Calculated properties

FeMn₆ (C2/m) by r²SCAN → ρ_calc 6.70 g/cm^3, energy above the convex hull of competing phases 27 meV/atom, cohesive energy Ec 3.41 eV per atom, DOS at the Fermi level 0.62 per eV per atom
SnZnNi₃FeTi₂ (R3m) by r²SCAN → ρ_calc 7.99 g/cm^3, energy above the convex hull of competing phases 97 meV/atom, cohesive energy Ec 4.42 eV per atom, DOS at the Fermi level 0.61 per eV per atom